[DFT (r2SCAN)] TaB2 [P6/mmm], H migration by the interstitial mechanism, at the highest saddle for diffusion within the (001) plane, H next to 2 B (remark: the real crystal is probably full of vacancies, unlike this ideal one): partial charge on hydrogen from Bader analysis = -0.60 e, volume of the H atom's Bader basin = 3.2 Å^3